Simulation summary

r²SCAN+U run on Tutton's salt Cs2Ni(SO4)2·6H2O finished: field gradient Vzz (Cs) = 3.20 ×10²¹ V/m², field gradient's asymmetry (Cs) = 0.87, quadrupole coupling size (Cs) = 0.266 MHz, highest NQR line (Cs) = 0.052 MHz, field gradient Vzz (Ni) = -2.31 ×10²¹ V/m², field gradient's asymmetry (Ni) = 0.67
r2SCAN meta-GGA run on Sr3IrO6 (R-3) finished: gap slope with pressure = -10.6 meV/GPa, computed gap slope with log volume = 1.05 eV, computed least direct gap slope with log volume = 0.49 eV, log moment slope with log volume = 0.08, hydrostatic bulk modulus = 99.5 GPa